Computed values

KAlMo2O8 (P-3m1) by LDA => theoretical bandgap energy 3.79 eV